Computed values

[PBE0@PBE] AlGaO₃(0001) slab [R3̄], 17.9 Å slab: electron affinity = 2.13 eV
[DFT (PBEsol)] CuPt-type AlInP₂: unit cell dimension a = 4.010 Å, lattice parameter c = 19.66 Å
[DFT (PBE)] CoFeTaSc(110) slab [P4mm], 4.3 Å slab (remark: doubtful): spin polarization around the Fermi energy = -42.66 %
[DFT (PBE)] ZnBeO₂ [P3m1], indium-for-zinc substitution (site 2 of 3), with 11.1% indium: calculated largest eigenvalue gap in the neighborhood of the Fermi level = 0.531 eV, calculated ε(lowest unoccupied) − ε(highest occupied) = 0.000 eV
[DFT (PBEsol)] HZO [P4̄m2], neutral vacant oxygen site (next to 2 Hf), 24-atom cell, μi = μi(pure element): defect formation enthalpy ΔHf = 6.29 eV
[DFT (PBE)] AlGa₂Sb₃(112̄0) slab [P3m1], 8.8 Å slab: average nearest-neighbour interatomic distance = 2.682 Å, separation of the film's two opposite outermost atomic planes = 7.222 Å, min. internuclear distance = 2.667 Å
[PBE+D3(BJ)] Sn₃TaSe₈ [P2/m]: formation energy = -0.44 eV per atom
[DFT (PBE)] Li₅Cl₃Br₂ [R3̄m] (remark: doubtful: it includes the strain energy of another functional's geometry): formation energy = -1.76 eV per atom
[DFT (PBE)] cadmium silicon phosphide, (112̄0) surface slab, ca. 8 Å thick, in the ordered crystal's own setting, outermost P sites occupied by Sb: E_vac − E_VBM = 4.78 eV
[DFT (r2SCAN)] Hf4N3 [R3m], Zr substituting for Hf (site 2 of 4), 6.25% Zr (remark: doubtful): density of states within about 0.4 eV of the Fermi energy = 0.392 states/eV per atom
[DFT (PBE)] alpha-titanium [P6₃/mmc], substitutional hafnium atom, with 4.17% hafnium: density of states within about 0.4 eV of the Fermi energy = 1.171 states/eV per atom
[DFT (r2SCAN)] SnMgAs₂ [R3m], neutral interstitial hydrogen, 28-atom supercell (remark: doubtful: the average over energy may be far from the value at the Fermi level itself, and can even change the other way): density of states within about 0.4 eV of the Fermi energy = 0.119 states/eV per atom